Simulation summary

the aqueous equilibrium [Pb(C6H4O2)(H2O)2] ⇌ [Pb(C6H4O2)(OH)]⁻ + H2O + H⁺, ligand, in any protonation state: catecholate | LC-ωPBE-D3(BJ)/SMD//B3LYP-D4 with no outer waters and a literature proton hydration energy (remark: the same calculation in ωB97M-V/SMD missed its lab check; the method's mean absolute error on like measurements is 4.1 log units) | pK_a at 25 °C 12.3
ionization of [Mn(C$_2$H$_6$O$_7$P$_2$)(H$_2$O)$_4$] in water to its conjugate base [Mn(C$_2$H$_5$O$_7$P$_2$)(H$_2$O)$_4$]⁻ and H⁺, ligand, in any protonation state: 1-hydroxyethane-1,1-diphosphonate | ωB97M-V/SMD//B3LYP-D4 with 12 explicit outer waters (remark: this method missed its lab check; the method's mean absolute error on like measurements is 1.6 log units) | pK_a at 25 °C 6.1 | standard Gibbs free energy change for the reaction at 25 °C 35.0 kJ mol⁻¹
acid–base equilibrium [Au(NO$_3$)(H$_2$O)$_3$]²⁺ ⇌ H⁺ + [Au(NO$_3$)(OH)(H$_2$O)$_2$]⁺ in aqueous medium, ligand, in any protonation state: nitrate | ωB97M-V/SMD//B3LYP-D4 with no outer waters and a literature proton hydration energy (remark: this method missed its lab check; the method's mean absolute error on like measurements is 4.1 log units) | pK_a at 25 °C -16.3 | standard Gibbs free energy change for the reaction at 25 °C -93.3 kJ mol⁻¹
acid–base equilibrium [Y(C$_6$H$_5$O$_2$)(H$_2$O)$_6$]²⁺ ⇌ H⁺ + [Y(C$_6$H$_4$O$_2$)(H$_2$O)$_6$]⁺ in aqueous medium, ligand, in any protonation state: catecholate | ωB97M-V/SMD//B3LYP-D4 with 12 explicit outer waters (remark: this method missed its lab check; the method's mean absolute error on like measurements is 1.6 log units) | pK_a at 25 °C 5.3 | standard Gibbs free energy change for the reaction at 25 °C 30.3 kJ mol⁻¹
acid–base equilibrium [Sc(H$_3$SiO$_4$)(H$_2$O)$_5$]²⁺ ⇌ H⁺ + [Sc(H$_3$SiO$_4$)(OH)(H$_2$O)$_4$]⁺ in aqueous medium, ligand, in any protonation state: silicate | DLPNO-CCSD(T)/CBS//B3LYP-D4 plus ωB97M-V/SMD solvation with no outer waters and a literature proton hydration energy (remark: the same calculation in ωB97M-V/SMD missed its lab check; the method's mean absolute error on like measurements is 4.4 log units; a structure keeps a stray imaginary mode) | pK_a at 25 °C 4.1
reaction [CeCl₂(H₂O)₆]²⁺ ⇌ [CeCl₂(OH)(H₂O)₄]⁺ + H₂O + H⁺ in aqueous solution | ωB97M-V/SMD//B3LYP-D4 with 12 explicit outer waters (remark: this method missed its lab check; the method's mean absolute error on like measurements is 1.6 log units) | pK_a at 25 °C 0.1 | standard Gibbs free energy change for the reaction at 25 °C 0.9 kJ mol⁻¹
dissociation step [Y(C$_2$H$_6$O$_7$P$_2$)(H$_2$O)$_6$]⁺ = [Y(C$_2$H$_5$O$_7$P$_2$)(H$_2$O)$_6$] + H⁺ (aqueous), ligand, in any protonation state: 1-hydroxyethane-1,1-diphosphonate | ωB97M-V/SMD//B3LYP-D4 with 12 explicit outer waters (remark: this method missed its lab check; the method's mean absolute error on like measurements is 1.6 log units) | pK_a at 25 °C 3.5 | standard Gibbs free energy change for the reaction at 25 °C 20.0 kJ mol⁻¹
[Bi(NO$_3$)(H$_2$O)$_7$]²⁺ = [Bi(NO$_3$)(OH)(H$_2$O)$_5$]⁺ + H$_2$O + H⁺ (aqueous), ligand, in any protonation state: nitrate | ωB97M-V/SMD//B3LYP-D4 with no outer waters and a literature proton hydration energy (remark: this method missed its lab check; the method's mean absolute error on like measurements is 4.1 log units) | pK_a at 25 °C -1.8 | standard Gibbs free energy change for the reaction at 25 °C -10.4 kJ mol⁻¹
the aqueous equilibrium [Pb(C2H6O7P2)(H2O)3] ⇌ [Pb(C2H5O7P2)(H2O)3]⁻ + H⁺, ligand, in any protonation state: 1-hydroxyethane-1,1-diphosphonate | r2SCAN-D4/SMD//B3LYP-D4 with no outer waters and a literature proton hydration energy (remark: the same calculation in ωB97M-V/SMD missed its lab check; the method's mean absolute error on like measurements is 4.0 log units) | pK_a at 25 °C 6.9
ionization of [Hf(C$_3$H$_2$O$_4$)$_2$(H$_2$O)$_3$] in water to its conjugate base [Hf(C$_3$H$_2$O$_4$)$_2$(OH)(H$_2$O)$_2$]⁻ and H⁺, ligand, in any protonation state: malonate | ωB97M-V/SMD//B3LYP-D4 with no outer waters and a literature proton hydration energy (remark: this method missed its lab check; the method's mean absolute error on like measurements is 4.1 log units) | pK_a at 25 °C -1.4 | standard Gibbs free energy change for the reaction at 25 °C -7.9 kJ mol⁻¹
acid–base equilibrium [Cr(C$_2$H$_3$O$_2$)(H$_2$O)$_5$]²⁺ ⇌ H⁺ + [Cr(C$_2$H$_3$O$_2$)(OH)(H$_2$O)$_4$]⁺ in aqueous medium, ligand, in any protonation state: acetate | PBE0-D3(BJ)/SMD//B3LYP-D4 with no outer waters and a literature proton hydration energy (remark: the same calculation in ωB97M-V/SMD missed its lab check; the method's mean absolute error on like measurements is 4.1 log units) | pK_a at 25 °C 0.4
ionization of [Pb(C$_3$H$_2$O$_4$)(H$_2$O)$_3$] in water to its conjugate base [Pb(C$_3$H$_2$O$_4$)(OH)(H$_2$O)$_2$]⁻ and H⁺, ligand, in any protonation state: malonate | LC-ωPBE-D3(BJ)/SMD//B3LYP-D4 with no outer waters and a literature proton hydration energy (remark: the same calculation in ωB97M-V/SMD missed its lab check; the method's mean absolute error on like measurements is 4.1 log units) | pK_a at 25 °C 13.0
reaction [B(C$_2$H$_4$NO$_2$)(OH)$_2$] + H$_2$O ⇌ [B(C$_2$H$_4$NO$_2$)(OH)$_3$]⁻ + H⁺ in aqueous solution, ligand, in any protonation state: glycinate | r2SCAN-D4/SMD//B3LYP-D4 with no outer waters and a literature proton hydration energy (remark: the same calculation in ωB97M-V/SMD missed its lab check; the method's mean absolute error on like measurements is 4.0 log units) | pK_a at 25 °C 11.4
the aqueous equilibrium [Cr(C6H4O2)(H2O)4]⁺ ⇌ [Cr(C6H4O2)(OH)(H2O)3] + H⁺, ligand, in any protonation state: catecholate | PBE0-D3(BJ)/SMD//B3LYP-D4 with 12 explicit outer waters (remark: the same calculation in ωB97M-V/SMD missed its lab check; the method's mean absolute error on like measurements is 2.2 log units) | pK_a at 25 °C 5.6
the aqueous equilibrium [Pb(C4H4O6)(H2O)] ⇌ [Pb(C4H3O6)(H2O)]⁻ + H⁺, ligand, in any protonation state: L-tartrate | LC-ωPBE-D3(BJ)/SMD//B3LYP-D4 with no outer waters and a literature proton hydration energy (remark: the same calculation in ωB97M-V/SMD missed its lab check; the method's mean absolute error on like measurements is 4.1 log units) | pK_a at 25 °C 10.0
reaction [Ce(C$_6$H$_5$O$_7$)(H$_2$O)$_6$](aq) ⇌ [Ce(C$_6$H$_5$O$_7$)(OH)(H$_2$O)$_4$]⁻(aq) + H$_2$O + H⁺(aq), ligand, in any protonation state: citrate | ωB97M-V/SMD//B3LYP-D4 with 12 explicit outer waters (remark: this method missed its lab check; the method's mean absolute error on like measurements is 1.6 log units) | pK_a at 25 °C 8.5 | standard Gibbs free energy change for the reaction at 25 °C 48.3 kJ mol⁻¹